crystal & symmetry & theory & remark & result \\
\hline
TiCoRuAl & #216 & r²SCAN+SOC & The undoped crystal's own electrons and holes change the coefficient by 10 μV/K or more up to 10¹⁹ per cm³ at 300 K, up to 10²⁰ at 600 K and up to 10²⁰ at 900 K, and the second set's often at heavier doping and lower temperature too. Those values hang on the gap, and on giving electrons and holes the same relaxation time. HSE06 gives these bands a gap of 0.80 eV & intrinsic Seebeck coefficient at room temperature -12 μV K⁻¹; intrinsic Seebeck coefficient at 600 K 3 μV K⁻¹; intrinsic Seebeck coefficient at 900 K 13 μV K⁻¹ \\
Hg3BeS4 & #121 & HSE06+SOC & - & undoped a-axis Seebeck coefficient at 900 K -545 μV K⁻¹; intrinsic c-axis thermopower at 900 K -464 μV K⁻¹ \\
kesterite Cu2ZnGeTe4 & - & r²SCAN+SOC & The undoped crystal's own electrons and holes change the coefficient by 10 μV/K or more up to 10²⁰ per cm³ at 300 K, up to 10²⁰ at 600 K and up to 10²⁰ at 900 K, and the second set's often at heavier doping and lower temperature too. Those values, of which some even have their sign reversed, hang on the overlap, and on giving electrons and holes the same relaxation time. r2SCAN can close a real gap. HSE06 gives these bands a gap of 0.37 eV & undoped a-axis Seebeck coefficient at room temperature -18 μV K⁻¹; undoped a-axis Seebeck coefficient at 600 K -24 μV K⁻¹; undoped a-axis Seebeck coefficient at 900 K -21 μV K⁻¹; intrinsic c-axis thermopower at room temperature -6 μV K⁻¹; intrinsic c-axis thermopower at 600 K 6 μV K⁻¹; intrinsic c-axis thermopower at 900 K 31 μV K⁻¹ \\
Ag3AsO4 & C2/c & HSE06+SOC & - & intrinsic Seebeck coefficient at 900 K -558 μV K⁻¹ \\